First-principles data

crystal & symmetry & case & functional & remark & result \\
\hline
ZrNb2V3Ir2 & C2 & - & LDA & doubtful: it includes the strain energy of another functional's geometry & formation energy -0.38 eV/atom \\
rhombohedral Cr4 La1 Se8 & No. 166 & manganese-for-chromium substitution (Mn_Cr) (site 2 of 2), 1 in every 8 substituted & HSE06 & - & net spin moment of the cell 23 μB; largest spin moment on one atom 3.696 μB \\
Ni2Se3 & R-3c & (10-11) surface, 5.0 Å film & HSE06 & - & calculated band gap 0.00 eV \\
trigonal S3 Sr2 Y1 & No. 164 & (11-20) surface, 8.1 Å thick film & optB88-vdW & - & work function 2.55 eV \\